## Zr₅Zn (space group P4/mmm, tetragonal)
hybrid DFT (HSE06) results
density of electronic states g(E) within roughly 0.4 eV on either side of the Fermi level: 0.948 states/eV per atom
GH: 42.36 GPa
E_VRH: 110.4 GPa
elastic stiffness coefficient c11: 150.2 GPa
elastic stiffness coefficient c12: 52.40 GPa
elastic stiffness coefficient c13: 80.30 GPa

## CaZn (space group P6₃/mmc, hexagonal), point defect Mg_Ca, with 25% magnesium
DFT (PBEsol) results
density of electronic states g(E) within roughly 0.4 eV on either side of the Fermi level: 0.632 states/eV per atom

## Cu₂HgSnS₂Te₂ (space group Fmm2, orthorhombic)
hybrid DFT (HSE06) results
density of electronic states g(E) within roughly 0.4 eV on either side of the Fermi level: 0.031 states/eV per atom

## 1T-zirconium(IV) telluride, point defect Mg_Zr, 1 of 9 replaced
LDA (VWN) results
remark: doubtful
density of electronic states g(E) within roughly 0.4 eV on either side of the Fermi level: 0.334 states/eV per atom

## Hf₄SnSe₁₀ (space group C2/m, monoclinic)
rVV10 results
density of electronic states g(E) within roughly 0.4 eV on either side of the Fermi level: 0.150 states/eV per atom

## FeSb₂O₆ (space group P4₂/mnm, tetragonal)
DFT (PBEsol) results
density of electronic states g(E) within roughly 0.4 eV on either side of the Fermi level: 0.228 states/eV per atom
spin polarization ratio near the Fermi energy: -82.75 %
largest local magnetic moment (spin contribution): 3.577 μB

## Ti₃C₂Si MAX phase, point defect La_Ti (6-fold site), with 5.56% lanthanum
hybrid DFT (HSE06) results
density of electronic states g(E) within roughly 0.4 eV on either side of the Fermi level: 0.256 states/eV per atom

## NbTi₃O₈ (space group Cm, monoclinic), point defect P_O (site 3 of 8), 1 of 24 replaced
DFT (r2SCAN) results
density of electronic states g(E) within roughly 0.4 eV on either side of the Fermi level: 0.402 states/eV per atom

## Sr₃Nb₂O₇ (space group I4/mmm, tetragonal), point defect Ta_Nb, 1 of 4 replaced
DFT (PBEsol) results
density of electronic states g(E) within roughly 0.4 eV on either side of the Fermi level: 0.229 states/eV per atom

## HfTi3Pd2 (space group P4mm), neutral Hf-on-Ti antisite (site 1 of 3), 24-atom cell
hybrid DFT (HSE06) results
density of electronic states g(E) within roughly 0.4 eV on either side of the Fermi level: 0.523 states/eV per atom

## Pd₅AuAs (space group P4/mmm, tetragonal), point defect In_Pd (11-fold site), 1 of 20 replaced
BEEF-vdW results
density of electronic states g(E) within roughly 0.4 eV on either side of the Fermi level: 0.472 states/eV per atom

## Hf₃ZrN₃ (space group R3m, rhombohedral), point defect C_N (site 3 of 3), 1 of 12 replaced
hybrid DFT (HSE06) results
density of electronic states g(E) within roughly 0.4 eV on either side of the Fermi level: 0.364 states/eV per atom

## ordered Sc₄.₅In₁.₅N (space group P3̄m1, trigonal)
DFT (r2SCAN) results
density of electronic states g(E) within roughly 0.4 eV on either side of the Fermi level: 0.799 states/eV per atom

## Mg2Pd10Al3Ga (space group Amm2)
DFT (PBEsol) results
density of electronic states g(E) within roughly 0.4 eV on either side of the Fermi level: 0.348 states/eV per atom
ΔH_mix relative to MgPd₅Al₂ (I4/mmm) and MgPd₅Ga₂ (I4/mmm): -0.692 meV atom⁻¹

## Ca₂Pd₃Ga (space group R3̄m, rhombohedral), point defect Ta_Ca, with 6.25% tantalum
DFT-LDA results
density of electronic states g(E) within roughly 0.4 eV on either side of the Fermi level: 0.463 states/eV per atom

## Y₃IrPdAgIn₃ (space group P3, trigonal), point defect Vac_In (q = 0), simulation box of 27 atoms
DFT (r2SCAN) results
density of electronic states g(E) within roughly 0.4 eV on either side of the Fermi level: 0.527 states/eV per atom

## Zn₃Ga₅ (space group R3̄m, rhombohedral), point defect Vac_Ga (q = 0) (next to 2 Ga and 4 Zn), simulation box of 32 atoms
SG4 results
density of electronic states g(E) within roughly 0.4 eV on either side of the Fermi level: 0.353 states/eV per atom

## Ca2Al3Si4 (space group P21), Mg substituting for Ca (site 1 of 2), 1 in 8
DFT (r2SCAN) results
density of electronic states g(E) within roughly 0.4 eV on either side of the Fermi level: 0.323 states/eV per atom

## MgZnLa₂Sn₂ (space group Immm, orthorhombic)
r2SCAN+SOC results
density of electronic states g(E) within roughly 0.4 eV on either side of the Fermi level: 0.461 states/eV per atom
ΔH_mix relative to MgLaSn (I4/mmm) and ZnLaSn (I4/mmm): -0.194 meV atom⁻¹

## hexagonal Ti₃Sn, point defect In_Sn, 1 of 6 replaced
WC results
density of electronic states g(E) within roughly 0.4 eV on either side of the Fermi level: 1.250 states/eV per atom

## Sr₃LaAg₂Zn₂ (space group Cm, monoclinic)
hybrid DFT (HSE06) results
density of electronic states g(E) within roughly 0.4 eV on either side of the Fermi level: 0.721 states/eV per atom
ΔH_mix relative to Sr₂AgZn (Amm2) and La₂AgZn (Amm2): 21.65 meV atom⁻¹

## Mo₄Ni₃ (space group Cmmm, orthorhombic)
HISS results
remark: doubtful: the cells may be in different spin or electronic states, so their differences needn't come from the stated change
density of electronic states g(E) within roughly 0.4 eV on either side of the Fermi level: 0.629 states/eV per atom

## Ru₂Pt₃ (space group R3̄m, rhombohedral)
DFT (r2SCAN) results
density of electronic states g(E) within roughly 0.4 eV on either side of the Fermi level: 1.019 states/eV per atom

## Ta₄Ru₅Zn (space group P4/mmm, tetragonal), point defect Vac_Ta (q = 0) (8-fold site), simulation box of 40 atoms
DFT (PBEsol) results
density of electronic states g(E) within roughly 0.4 eV on either side of the Fermi level: 0.598 states/eV per atom

## HfMo₂N₃ (space group P6₃22, hexagonal), point defect Vac_Mo (q = 0) (site 2 of 2), simulation box of 36 atoms
hybrid DFT (HSE06) results
density of electronic states g(E) within roughly 0.4 eV on either side of the Fermi level: 0.293 states/eV per atom

## MoPt2 (space group C2/m)
DFT (PBEsol) results
density of electronic states g(E) within roughly 0.4 eV on either side of the Fermi level: 0.580 states/eV per atom

## SrRhAuGa₂ (space group Cmme, orthorhombic), point defect Pd_Rh, 1 of 6 replaced
HSEsol results
density of electronic states g(E) within roughly 0.4 eV on either side of the Fermi level: 0.327 states/eV per atom

## Pt3Ni2CuAl9 (space group P3m1), Au substituting for Pt (site 1 of 3), 1 in 9
DFT (PBEsol) results
density of electronic states g(E) within roughly 0.4 eV on either side of the Fermi level: 0.202 states/eV per atom

## Au4Cu3In (space group C2/m), neutral Au-on-In antisite, 32-atom cell
r2SCAN+SOC results
remark: doubtful
density of electronic states g(E) within roughly 0.4 eV on either side of the Fermi level: 0.301 states/eV per atom

## FeCoAl (space group P3m1, trigonal), point defect Fe_Co (q = 0) (8-fold site), simulation box of 36 atoms
mBEEF results
remark: doubtful: a reported test of magnetic order or of stability may not show what is said of it
density of electronic states g(E) within roughly 0.4 eV on either side of the Fermi level: 0.549 states/eV per atom
spin polarization ratio near the Fermi energy: -28.51 %
net spin magnetisation per cell: 40.9 μB

## V₆IrNi (space group Pm3̄, cubic), point defect Fe_Ir, 1 of 4 replaced
hybrid DFT (HSE06) results
density of electronic states g(E) within roughly 0.4 eV on either side of the Fermi level: 0.654 states/eV per atom

## Ag₃GaBi₃S₈ (space group R3̄m, rhombohedral), point defect Vac_Bi (q = 0), simulation box of 30 atoms
r2SCAN-L results
density of electronic states g(E) within roughly 0.4 eV on either side of the Fermi level: 0.513 states/eV per atom